[r²SCAN] zircon-type AsO4Tb (remark: 4f moments left out): net spin moment = 0.00 Bohr magnetons per atom